{"formula": "zirconium nickel silicide (ZrNiSi2)", "sg": "Pmn21", "xc": "DFT-PBE", "cell volume per atom [Å^3/atom]": 14.5}
{"formula": "NaCl-type tin antimonide", "xc": "DFT-PBEsol", "electronic density of states near the Fermi level (within about 0.2 eV) [states/eV per atom]": 0.443, "Fermi velocity averaged over the Fermi surface [10⁵ m/s]": 13.60}